DFT results

Within transition-state theory on r²SCAN+rVV10 (no better than guessing on published processes), the initial uptake of bis(ethylcyclopentadienyl)ruthenium after the inhibitor 3-hexyne (100 Pa; a full layer wherever it stays) on bare W(110) versus methylated amorphous SiO2 (a model of SiOCH), with 2.8 Si-CH3 and 1.4 OH per nm² (precursor at 10 Pa) (remark: this method missed its lab check on sticking probabilities; first steps on ideal surfaces, not a film's selectivity; one patch of a glass that a learned potential made; the slab may have a lower form; this approach missed its lab check on selectivity; uptake on SiOCH may be too high; uptake on W(110) is rough) is found to have an orders of magnitude by which uptake on W(110) is faster than on SiOCH at 250 °C of 3.6 and an orders of magnitude by which uptake on W(110) is faster than on SiOCH at 350 °C of 2.1.